Calculated properties

Task: estimate the DFT-r2SCAN result for TlTaS3 (Pnma).
Answer: shear modulus of elasticity 17.3 GPa, elastic modulus (E) 44.3 GPa, Poisson's ratio ν 0.28, ρ 6.73 g/cm³, inverse volume compressibility 31.8 GPa and elastic anisotropy index Aᵁ 2.5